Formula & Method & Remark & Energy of the substitutional Cr above the most stable state of Cr there [eV] & Energy of the pair of substitutional Cr and a vacancy on Ru sites above the most stable state of Cr there [eV] \\
\hline
Cr diffusion in bulk hcp Ru & DFT (r2SCAN) & this method missed its lab check & 0.00 & 2.84 \\